Calculated properties

## Ti4NbMoSi2 (Pm)
DFT (r2SCAN) results
mean Nb–neighbor distance (14 nearest neighbors): 2.892 angstrom
mean Ti–neighbor distance (14 nearest neighbors): 2.895 angstrom

## Ag4Cu (Cmcm), (001) surface, 8.0 Å film
DFT (PBEsol) results
workfunction: 4.3 eV